reaction SiF3N(CH3)2* → N(CH3)2* + SiF3* on Si-terminated MnP-type RhSi(011) (axes b < a < c) by harmonic transition-state theory on rev-vdW-DF2 (remark: this method missed its lab check on barriers) => log10(k_f/s⁻¹) at 200 °C 10.0, log10(k_f/s⁻¹) at 300 °C 10.4, log10(k_f/s⁻¹) at 400 °C 10.7, log10 of the backward rate constant in site⁻¹ s⁻¹ at 300 °C and unit coverages 3.7, log₁₀ of the surface reaction probability per collision from the gas phase at 300 °C -0.7
the reaction Ru(CH2CHCHCH2)(PhEt)* → Ru(PhEt)* + CH2CHCHCH2* on Ru(0001) precovered with 10.1 H per nm², 1.59 nm² cell, PhEt: ethylbenzene by harmonic transition-state theory on optB88-vdW//rev-vdW-DF2 (remark: the same calculation in rev-vdW-DF2 missed its lab check on clean surfaces' barriers; the barrier may be far too high, as the path may not begin at the reactant's lowest pose; the search may have missed a lower arrangement of the layer; the saddle is mainly another motion than the bond's breaking; may be too fast, as any rise to the separated fragments isn't counted) => log10(k_f/s⁻¹) at 200 °C -1.9, log10(k_f/s⁻¹) at 300 °C 1.0, log10(k_f/s⁻¹) at 400 °C 3.0, log₁₀ of the reaction probability per gas-surface collision at 300 °C, without blocking by the layer 0.0
bond scission of adsorbed SiH2I that gives SiHI* and H* on molybdenum (110) by harmonic transition-state theory on RPBE//rev-vdW-DF2 => log10(k_f/s⁻¹) at 200 °C 12.8, log10(k_f/s⁻¹) at 300 °C 12.9, log10(k_f/s⁻¹) at 400 °C 13.0, log10 of the backward rate constant in site⁻¹ s⁻¹ at 300 °C and unit coverages 8.2
reaction Ti(N(CH3)2)(NH2)(Cp)* → Ti(HN(CH3)2)Cp(NH)* on N/Ti-terminated TiN(100) by harmonic transition-state theory on optB88-vdW//rev-vdW-DF2 (remark: the same calculation in rev-vdW-DF2 missed its lab check on barriers; further bonds break past the saddle) => log10(k_f/s⁻¹) at 200 °C -4.4, log10(k_f/s⁻¹) at 300 °C -1.3, log10(k_f/s⁻¹) at 400 °C 0.9, log10 k_b(300 °C) in s⁻¹, backward reaction 8.2
the reaction cyclo[CCHCHCHCH]* → CHCHCHCHC* on Al/Ir-terminated IrAl(110) by harmonic transition-state theory on optB88-vdW//rev-vdW-DF2 (remark: the same calculation in rev-vdW-DF2 missed its lab check on barriers) => log10(k_f/s⁻¹) at 200 °C 3.8, log10(k_f/s⁻¹) at 300 °C 5.4, log10(k_f/s⁻¹) at 400 °C 6.5, log10 k_b(300 °C) in s⁻¹, backward reaction 8.3
SiBr3N(CH3)2* dissociation to N(CH3)2* and SiBr3* on the silicon-terminated hexagonal MoSi2(10-11) surface by harmonic transition-state theory on r2SCAN+rVV10//rev-vdW-DF2 (remark: the same calculation in rev-vdW-DF2 missed its lab check on barriers; a lower path, on which other bonds change too, may exist) => log10(k_f/s⁻¹) at 200 °C -3.0, log10(k_f/s⁻¹) at 300 °C -0.2, log10(k_f/s⁻¹) at 400 °C 1.8, log₁₀ of the surface reaction probability per collision from the gas phase at 300 °C -12.2
the reaction BN* → B* + N* on Ir(111) by harmonic transition-state theory on rev-vdW-DF2 (remark: this method missed its lab check on barriers) => log10(k_f/s⁻¹) at 200 °C 1.6, log10(k_f/s⁻¹) at 300 °C 3.6, log10(k_f/s⁻¹) at 400 °C 5.0, log10 of the backward rate constant in site⁻¹ s⁻¹ at 300 °C and unit coverages 0.4
*SiCl2I2 → *SiClI2 + *Cl on C54-TiSi2(111) (Si-terminated) by harmonic transition-state theory on r2SCAN+rVV10//rev-vdW-DF2 (remark: the same calculation in rev-vdW-DF2 missed its lab check on barriers) => log10(k_f/s⁻¹) at 200 °C 3.3, log10(k_f/s⁻¹) at 300 °C 4.9, log10(k_f/s⁻¹) at 400 °C 6.1, log10 of the backward rate constant in site⁻¹ s⁻¹ at 300 °C and unit coverages -2.6, log₁₀ of the surface reaction probability per collision from the gas phase at 300 °C -7.6
CH3CH2CH(a) → CH3CH2C(a) + H(a) on CoSi(100)-Co/Si by harmonic transition-state theory on RPBE//rev-vdW-DF2 => log10(k_f/s⁻¹) at 200 °C 5.4, log10(k_f/s⁻¹) at 300 °C 6.8, log10(k_f/s⁻¹) at 400 °C 7.8, log10 of the backward rate constant in site⁻¹ s⁻¹ at 300 °C and unit coverages 10.8
the reaction CH2NH2* → CH2* + NH2* on Si-terminated TiSi(210) (axes b < c < a) by harmonic transition-state theory on RPBE//rev-vdW-DF2 => log10(k_f/s⁻¹) at 200 °C 3.6, log10(k_f/s⁻¹) at 300 °C 5.4, log10(k_f/s⁻¹) at 400 °C 6.6, log10 of the backward rate constant in site⁻¹ s⁻¹ at 300 °C and unit coverages -0.2
Al(N(CH3)2)Cl(ad) dissociation to Al(N(CH3)2)(ad) + Cl(ad) over RhAl(110) (Al/Rh termination) by harmonic transition-state theory on optB88-vdW//rev-vdW-DF2 (remark: the same calculation in rev-vdW-DF2 missed its lab check on barriers) => log10(k_f/s⁻¹) at 200 °C 6.2, log10(k_f/s⁻¹) at 300 °C 7.6, log10(k_f/s⁻¹) at 400 °C 8.5, log10 of the backward rate constant in site⁻¹ s⁻¹ at 300 °C and unit coverages 11.2
N(CH3)2 ligand loss, Al(N(CH3)2)(C2H5)2* → Al(C2H5)2* + N(CH3)2*, on the Al/Sc-terminated (111) face of Al3Sc by harmonic transition-state theory on r2SCAN+rVV10//rev-vdW-DF2 (remark: the same calculation in rev-vdW-DF2 missed its lab check on barriers) => log10(k_f/s⁻¹) at 200 °C 7.0, log10(k_f/s⁻¹) at 300 °C 8.1, log10(k_f/s⁻¹) at 400 °C 8.9, log10 of the backward rate constant in site⁻¹ s⁻¹ at 300 °C and unit coverages 8.4, log₁₀ of the surface reaction probability per collision from the gas phase at 300 °C 0.0
CH3NCH(a) → CH2NCH(a) + H(a) on HfN(100)-Hf/N by harmonic transition-state theory on rev-vdW-DF2 (remark: this method missed its lab check on barriers; the program warned about an electronic state) => log10(k_f/s⁻¹) at 200 °C 1.1, log10(k_f/s⁻¹) at 300 °C 3.1, log10(k_f/s⁻¹) at 400 °C 4.6, log10 of the backward rate constant in site⁻¹ s⁻¹ at 300 °C and unit coverages 7.2
cyclo[C(CHCH)CCHCHCH]* + O* → cyclo[C(CCH)CCHCHCH]* + OH* on Rh(211) by harmonic transition-state theory on r2SCAN+rVV10//rev-vdW-DF2 (remark: the same calculation in rev-vdW-DF2 missed its lab check on barriers; the slab's lower magnetic state isn't used) => log10 of the site-normalized forward rate constant in s⁻¹ at unit coverages, 200 °C 0.0, log10 of the site-normalized forward rate constant in s⁻¹ at unit coverages, 300 °C 2.4, log10 of the site-normalized forward rate constant in s⁻¹ at unit coverages, 400 °C 4.1, log10 of the backward rate constant in site⁻¹ s⁻¹ at 300 °C and unit coverages -1.8
reaction Zr(CH3NCH2)(N(CH3)2)2(Cp)* → Zr(N(CH3)2)2(Cp)* + CH3NCH2* on Si-terminated ZrSi2(021) (axes c < a < b) by harmonic transition-state theory on rev-vdW-DF2 (remark: this method missed its lab check on barriers) => log10(k_f/s⁻¹) at 200 °C 1.3, log10(k_f/s⁻¹) at 300 °C 3.4, log10(k_f/s⁻¹) at 400 °C 4.8, log10 of the backward rate constant in site⁻¹ s⁻¹ at 300 °C and unit coverages -2.6
reaction CNH2* → NH2* + C* on N-terminated ε-TaN(10-11) by harmonic transition-state theory on RPBE//rev-vdW-DF2 => log10(k_f/s⁻¹) at 200 °C 1.2, log10(k_f/s⁻¹) at 300 °C 3.4, log10(k_f/s⁻¹) at 400 °C 4.9, log10 of the backward rate constant in site⁻¹ s⁻¹ at 300 °C and unit coverages -2.4